Simulation summary

- orthorhombic W4Ni3 [Fmm2]: PET-OMat-S (machine-learned potential) Voigt–Reuss–Hill shear modulus 78.27 GPa, VRH Young's modulus 212.0 GPa, Poisson's ratio from the Hill-averaged bulk and shear moduli 0.354, longitudinal wave velocity of the polycrystalline aggregate 4.727 km s⁻¹, transverse sound velocity vt of the polycrystalline aggregate 2.247 km s⁻¹, Debye temperature from elastic wave velocities 312.6 K
- hexagonal TaCo6Ge6 [P6/mmm]: MACE-MPA-0 (machine-learned potential) Voigt–Reuss–Hill shear modulus 81.03 GPa, VRH Young's modulus 213.7 GPa, c11 307.9 GPa, c12 147.1 GPa, c13 115.9 GPa, c33 396.9 GPa